Calculated properties

* amorphous In-Zn-O with In:Zn = 1:3, Zn atom (bonded to 4 O; to 3 O without the defect; 3.62 Å from the defect) at an O vacancy with one H 2.1 Å away (charge -1; as H on metal; the missing O was bonded to 2 In and 2 Zn; the metals nearest to the vacant site are Zn at 1.7 Å, In at 2.0 Å, Zn at 2.3 Å, In at 2.6 Å and Zn at 2.6 Å): r2SCAN meta-GGA (remark: not checked against measurements; a learned potential made the glass; it may ionize in a larger cell; metals trap two of the electrons, and in HSE06 such forms are almost never as stable as charge +1; without the cell's charged background, about 0.2 eV higher per unit of positive charge; with the core hole its sign may differ) initial-state Zn 1s binding-energy shift (relative to its element's mean in the defect-free film) 0.40 eV, initial-state Zn 1s binding-energy shift (relative to the same atom without the defect) -0.24 eV